Calculated properties

In$_2$Sn$_2$O$_7$ (Fd$\bar{3}$m, no. 227), p-type transport | r2SCAN with spin–orbit coupling (remark: The undoped crystal's own electrons and holes change the coefficient by 10 μV/K or more up to 10¹⁸ per cm³ at 900 K, and the second set's often at heavier doping and lower temperature too. Those values hang on the gap, and on giving electrons and holes the same relaxation time. r2SCAN usually makes a gap too narrow. HSE06 gives these bands a gap of 1.96 eV) | Seebeck coefficient at 600 K and a carrier concentration of 1e+18 cm⁻³: 753 μV/K | Seebeck coefficient at 600 K and a carrier concentration of 1e+19 cm⁻³: 555 μV/K | Seebeck coefficient at 600 K and a carrier concentration of 1e+20 cm⁻³: 358 μV/K | Seebeck coefficient at 600 K and a carrier concentration of 1e+21 cm⁻³: 170 μV/K
Mg$_3$ZnO$_4$ (Pmmm, no. 47), p-type transport | HSE06 with spin–orbit coupling | peak relaxation-time-normalized power factor at room temperature: 13 ×10¹⁰ W/(m K² s) | peak relaxation-time-normalized power factor at 600 K: 37 ×10¹⁰ W/(m K² s) | peak relaxation-time-normalized power factor at 900 K: 59 ×10¹⁰ W/(m K² s)
Ag$_2$CdSiTe$_2$Se$_2$ (C2, no. 5) | r2SCAN+rVV10 and r2SCAN (remark: signs depend on the cell's orientation) | piezoelectric coefficient d$_{14}$: -5.5 pC/N | piezoelectric coefficient d$_{16}$: 9.0 pC/N | piezoelectric coefficient d$_{21}$: 4.9 pC/N | piezoelectric coefficient d$_{22}$: 0.7 pC/N | piezoelectric coefficient d$_{23}$: -4.9 pC/N | piezoelectric coefficient d$_{25}$: -5.6 pC/N
CsK$_2$Sc(PO$_4$)$_2$ (P$\bar{3}$m1, no. 164), p-type transport | HSE06 with spin–orbit coupling | Seebeck coefficient at 900 K and a carrier concentration of 1e+18 cm⁻³: 852 μV/K | Seebeck coefficient at 900 K and a carrier concentration of 1e+19 cm⁻³: 653 μV/K | Seebeck coefficient at 900 K and a carrier concentration of 1e+20 cm⁻³: 455 μV/K | Seebeck coefficient at 900 K and a carrier concentration of 1e+21 cm⁻³: 255 μV/K
AgPS3 (C2/m) | r²SCAN | average on-site force constant of Ag: 34 N/m | average on-site force constant of P: 351 N/m | average on-site force constant of S: 153 N/m
Ir(SO$_4$)$_2$ (C2/m, no. 12) | r2SCAN+rVV10 (remark: has imaginary modes) | largest imaginary phonon frequency: -382 cm-1
BaAg2Hg2O4 (P4/nbm) | r2SCAN with spin–orbit coupling | Seebeck coefficient at zero doping and 900 K with 1/τ(E) ∝ DOS(E): -786 μV/K
Sr$_5$Bi$_2$Te$_2$S$_6$ (P$\bar{3}$m1, no. 164) | HSE06 with spin–orbit coupling | undoped conductivity σ divided by scattering time τ at room temperature: 1.1e-05 ×10¹⁸ per Ω m s | undoped conductivity σ divided by scattering time τ at 600 K: 0.0079 ×10¹⁸ per Ω m s | undoped conductivity σ divided by scattering time τ at 900 K: 0.081 ×10¹⁸ per Ω m s
CoMnS2 (P-4m2) | r2SCAN+U+rVV10 and HSE06 | C$_{11}$: 68.4 GPa | C$_{12}$: 59.2 GPa | C$_{13}$: 24.3 GPa | C$_{33}$: 22.9 GPa | C$_{44}$: 20.4 GPa | C$_{66}$: 46.9 GPa
Sr2ZnP2 (Ibam) | r2SCAN and r2SCAN+rVV10 | ε$_s$: 17.5
dysprosium oxysulfide (P$\bar{3}$m1, no. 164), p-type transport | r2SCAN with spin–orbit coupling | Seebeck coefficient at 900 K and a carrier concentration of 1e+18 cm⁻³: 727 μV/K | Seebeck coefficient at 900 K and a carrier concentration of 1e+19 cm⁻³: 529 μV/K | Seebeck coefficient at 900 K and a carrier concentration of 1e+20 cm⁻³: 333 μV/K | Seebeck coefficient at 900 K and a carrier concentration of 1e+21 cm⁻³: 148 μV/K
Ag$_5$VO$_4$F$_2$ (Amm2, no. 38), p-type transport | r2SCAN with spin–orbit coupling (remark: The undoped crystal's own electrons and holes change the coefficient by 10 μV/K or more up to 10¹⁹ per cm³ at 900 K, and the second set's often at heavier doping and lower temperature too. Those values hang on the gap, and on giving electrons and holes the same relaxation time. r2SCAN usually makes a gap too narrow. HSE06 gives these bands a gap of 1.97 eV) | peak relaxation-time-normalized power factor at room temperature: 13 ×10¹⁰ W/(m K² s) | peak relaxation-time-normalized power factor at 600 K: 25 ×10¹⁰ W/(m K² s) | peak relaxation-time-normalized power factor at 900 K: 30 ×10¹⁰ W/(m K² s)
bismuth chromite (C2/c, no. 15), T = 600 K | r2SCAN+U | κ$_L$,a: 2.0 W/m-K | κ$_L$ along b: 2.0 W/m-K | phonon thermal conductivity parallel to c: 1.8 W/m-K
CaCuP (P6$_3$/mmc, no. 194), p-type transport | HSE06 with spin–orbit coupling | Seebeck coefficient at room temperature and a carrier concentration of 1e+18 cm⁻³: 376 μV/K | Seebeck coefficient at room temperature and a carrier concentration of 1e+19 cm⁻³: 192 μV/K | Seebeck coefficient at room temperature and a carrier concentration of 1e+20 cm⁻³: 63 μV/K
BiMgO2F (P4mm) | r2SCAN+rVV10 | average on-site force constant of Bi: 239 N/m | average on-site force constant of Mg: 216 N/m | average on-site force constant of O: 197 N/m | average on-site force constant of F: 77 N/m
Gd2GeO5 (Pnma) | r2SCAN and HSE06 | highest polar LO phonon frequency: 831 cm-1